formula	space group	case	theory	mean discharge potential against aluminum with a lower cut-off of 0.05 V [V]	Al storage capacity down to 0.05 V [mAh/g]	volumetric change when discharged against aluminum to a 0.05 V cut-off [%]
Ti6Co2AuC6	Cmme	metal: Al, role: anode	r2SCAN meta-GGA	0.20	835	65